{"compound": "monoclinic HfO₂", "system": "point defect Sr_{Hf}, total magnetization (μB): 0 for q = 0, 1 for q = -1, metastable minimum for q = -1", "method": "DD-r2SCAN", "remark": "one charge is never the lowest (negative U); from an extrapolated curve; such values missed their lab check", "lattice relaxation energy in charge state 0, starting from the relaxed structure of charge state -1 [eV]": 2.82}